Computed values

## rhombohedral Al4C3 (R-3m), +3% biaxial strain in the (0001) plane
HSE06 results
computed minimum direct energy gap: 2.811 eV

## RuZrS$_{4}$ (Cmmm), P = 2.5 GPa
PBE results
cell volume per atom: 20.0 Å^3/atom